Computed values

Zr2Ru5SiB2 [P4/mbm, tetragonal] by DFT-r2SCAN → states at the Fermi level per eV per atom of its element (Zr 4d) 0.32, states at the Fermi level per eV per atom of its element (Ru 4d) 0.43, states at the Fermi level per eV per atom of its element (Si 3p) 0.12, states at the Fermi level per eV per atom of its element (B 2p) 0.082
V4Co5 [I4/mmm] by DFT-r2SCAN → states at the Fermi level per eV per atom of its element (V 3d) 0.87, states at the Fermi level per eV per atom of its element (Co 3d) 0.53
La2Au3InGe4 [P-4m2, tetragonal] by DFT-r2SCAN → states at the Fermi level per eV per atom of its element (La 5d) 0.30, states at the Fermi level per eV per atom of its element (La 4f) 0.14, states at the Fermi level per eV per atom of its element (Au 5d) 0.099, states at the Fermi level per eV per atom of its element (In 5s) 0.079, states at the Fermi level per eV per atom of its element (In 5p) 0.093, states at the Fermi level per eV per atom of its element (Ge 4s) 0.050
Mg4ZrZn5 [P4/mmm] by DFT-r2SCAN → states at the Fermi level per eV per atom of its element (Zr 4d) 0.93, states at the Fermi level per eV per atom of its element (Zn 3d) 0.005
Zr3Al2N [P4132] by DFT-r2SCAN → states at the Fermi level per eV per atom of its element (Zr 4d) 0.72, states at the Fermi level per eV per atom of its element (Al 3p) 0.14, states at the Fermi level per eV per atom of its element (N 2p) 0.082
Sc8CN3S4 [R-3m, rhombohedral] by DFT-r2SCAN → states at the Fermi level per eV per atom of its element (Sc 3d) 0.55, states at the Fermi level per eV per atom of its element (C 2p) 0.065, states at the Fermi level per eV per atom of its element (N 2p) 0.047, states at the Fermi level per eV per atom of its element (S 3p) 0.062
MgPt6Zn [P4/mmm, tetragonal] by DFT-r2SCAN → states at the Fermi level per eV per atom of its element (Pt 5d) 0.92, states at the Fermi level per eV per atom of its element (Zn 3d) 0.025
CeAu2Cl6 [C2/c, monoclinic] by r²SCAN+rVV10 → states at the Fermi level per eV per atom of its element (Ce 5d) 0.007, states at the Fermi level per eV per atom of its element (Ce 4f) 2.90, states at the Fermi level per eV per atom of its element (Au 5d) 0.37, states at the Fermi level per eV per atom of its element (Cl 3p) 0.068
Ag3AuZn6 [P2_1/m, monoclinic] by DFT-r2SCAN → states at the Fermi level per eV per atom of its element (Ag 4d) 0.040, states at the Fermi level per eV per atom of its element (Au 5d) 0.062, states at the Fermi level per eV per atom of its element (Zn 3d) 0.005
ScZr2Ru [Imm2, orthorhombic] by DFT-r2SCAN → states at the Fermi level per eV per atom of its element (Sc 3d) 0.54, states at the Fermi level per eV per atom of its element (Zr 4d) 0.70, states at the Fermi level per eV per atom of its element (Ru 4d) 0.21
MgPdPtAl [F-43m, cubic] by DFT-r2SCAN → states at the Fermi level per eV per atom of its element (Pd 4d) 0.26, states at the Fermi level per eV per atom of its element (Pt 5d) 0.29, states at the Fermi level per eV per atom of its element (Al 3p) 0.46
MgIn14Bi [Amm2] by DFT-r2SCAN → states at the Fermi level per eV per atom of its element (In 5s) 0.12, states at the Fermi level per eV per atom of its element (In 5p) 0.29, states at the Fermi level per eV per atom of its element (Bi 6s) 0.042, states at the Fermi level per eV per atom of its element (Bi 6p) 0.40
Zr3Co2 [C2/m, monoclinic] by DFT-r2SCAN → states at the Fermi level per eV per atom of its element (Zr 4d) 0.71, states at the Fermi level per eV per atom of its element (Co 3d) 0.42
RhVSe4 [Pmn21] by r²SCAN+rVV10 → states at the Fermi level per eV per atom of its element (Rh 4d) 0.055, states at the Fermi level per eV per atom of its element (V 3d) 0.62, states at the Fermi level per eV per atom of its element (Se 4p) 0.17
V3Cr2Ga [P4/mmm, tetragonal] by DFT-r2SCAN → states at the Fermi level per eV per atom of its element (V 3d) 0.90, states at the Fermi level per eV per atom of its element (Cr 3d) 0.39, states at the Fermi level per eV per atom of its element (Ga 4s) 0.022, states at the Fermi level per eV per atom of its element (Ga 4p) 0.12
Mg4InSn3 [Pmmm, orthorhombic] by DFT-r2SCAN → states at the Fermi level per eV per atom of its element (In 5s) 0.12, states at the Fermi level per eV per atom of its element (In 5p) 0.41, states at the Fermi level per eV per atom of its element (Sn 5s) 0.071, states at the Fermi level per eV per atom of its element (Sn 5p) 0.44
FeRhIr4 [Pmmm, orthorhombic] by DFT-r2SCAN → states at the Fermi level per eV per atom of its element (Fe 3d) 0.72, states at the Fermi level per eV per atom of its element (Rh 4d) 0.80, states at the Fermi level per eV per atom of its element (Ir 5d) 0.90
PtRh3Te8 [C2/m, monoclinic] by r²SCAN+rVV10 → states at the Fermi level per eV per atom of its element (Pt 5d) 0.11, states at the Fermi level per eV per atom of its element (Rh 4d) 0.29, states at the Fermi level per eV per atom of its element (Te 5s) 0.012, states at the Fermi level per eV per atom of its element (Te 5p) 0.46
Y4C2BiS [P-6m2] by DFT-r2SCAN → states at the Fermi level per eV per atom of its element (Y 4d) 0.21, states at the Fermi level per eV per atom of its element (C 2p) 0.011, states at the Fermi level per eV per atom of its element (Bi 6s) 0.011, states at the Fermi level per eV per atom of its element (Bi 6p) 0.34, states at the Fermi level per eV per atom of its element (S 3p) 0.009
CaBe13 [Fm-3c, cubic] by DFT-r2SCAN → states at the Fermi level per eV per atom of its element (Ca 3d) 0.21
Mg4In3 [I4/mmm, tetragonal] by DFT-r2SCAN → states at the Fermi level per eV per atom of its element (In 5s) 0.12, states at the Fermi level per eV per atom of its element (In 5p) 0.40
ScZr6Rh2 [C2/m, monoclinic] by DFT-r2SCAN → states at the Fermi level per eV per atom of its element (Sc 3d) 0.67, states at the Fermi level per eV per atom of its element (Zr 4d) 0.96, states at the Fermi level per eV per atom of its element (Rh 4d) 0.34
PrAg2Ge2 [I4/mmm, tetragonal] by DFT-r2SCAN → states at the Fermi level per eV per atom of its element (Pr 5d) 0.41, states at the Fermi level per eV per atom of its element (Ag 4d) 0.046, states at the Fermi level per eV per atom of its element (Ge 4s) 0.020, states at the Fermi level per eV per atom of its element (Ge 4p) 0.22
CaFeCoB2 [I-4m2, tetragonal] by DFT-r2SCAN → states at the Fermi level per eV per atom of its element (Ca 3d) 0.22, states at the Fermi level per eV per atom of its element (Fe 3d) 0.88, states at the Fermi level per eV per atom of its element (Co 3d) 0.67, states at the Fermi level per eV per atom of its element (B 2p) 0.15
Ca5Pd [Pmma] by DFT-r2SCAN → states at the Fermi level per eV per atom of its element (Ca 3d) 0.59, states at the Fermi level per eV per atom of its element (Pd 4d) 0.081
SrMg2PtGa [I4mm, tetragonal] by DFT-r2SCAN → states at the Fermi level per eV per atom of its element (Sr 4d) 0.54, states at the Fermi level per eV per atom of its element (Pt 5d) 0.18, states at the Fermi level per eV per atom of its element (Ga 4s) 0.045, states at the Fermi level per eV per atom of its element (Ga 4p) 1.05
La3YRu8P8 [P4/mmm, tetragonal] by DFT-r2SCAN → states at the Fermi level per eV per atom of its element (La 5d) 0.70, states at the Fermi level per eV per atom of its element (La 4f) 0.13, states at the Fermi level per eV per atom of its element (Y 4d) 0.37, states at the Fermi level per eV per atom of its element (Ru 4d) 0.41, states at the Fermi level per eV per atom of its element (P 3p) 0.19
Y3As2S [P-3m1, trigonal] by DFT-r2SCAN → states at the Fermi level per eV per atom of its element (Y 4d) 0.40, states at the Fermi level per eV per atom of its element (As 4s) 0.002, states at the Fermi level per eV per atom of its element (As 4p) 0.078, states at the Fermi level per eV per atom of its element (S 3p) 0.049
Sc4MgCu3 [Pmmm, orthorhombic] by DFT-r2SCAN → states at the Fermi level per eV per atom of its element (Sc 3d) 0.94, states at the Fermi level per eV per atom of its element (Cu 3d) 0.10
NiAuBi3 [C2/m, monoclinic] by DFT-r2SCAN → states at the Fermi level per eV per atom of its element (Ni 3d) 0.38, states at the Fermi level per eV per atom of its element (Au 5d) 0.075, states at the Fermi level per eV per atom of its element (Bi 6s) 0.023, states at the Fermi level per eV per atom of its element (Bi 6p) 0.40
Y3Te4 [I4/mmm, tetragonal] by r²SCAN+rVV10 → states at the Fermi level per eV per atom of its element (Y 4d) 0.56, states at the Fermi level per eV per atom of its element (Te 5s) 0.002, states at the Fermi level per eV per atom of its element (Te 5p) 0.056
Sc4RhPd2Ag [R-3m, rhombohedral] by DFT-r2SCAN → states at the Fermi level per eV per atom of its element (Sc 3d) 0.58, states at the Fermi level per eV per atom of its element (Rh 4d) 0.25, states at the Fermi level per eV per atom of its element (Pd 4d) 0.19, states at the Fermi level per eV per atom of its element (Ag 4d) 0.054